DFT results

We ran LDA on SrIr2B2 in Fddd, No. 70 (remark: doubtful: it includes the strain energy of another functional's geometry) and found that its ΔHf is -0.67 eV per atom. When CaCoNiSi2 in I-4m2, No. 119 is calculated with LDA, the volume is 14.2 Å^3/atom. When C4Cl3CoO4Si in R3, No. 146 is calculated with r²SCAN+D3(BJ), the effective mass of electrons is 6.68 m_e. We ran PET-OMat-S (machine-learned potential) on Bi3SbV4O16 in P2, No. 3 (biaxially strained by +0.8% in the (100) plane) and found that its volume is 13.9 Å^3/atom.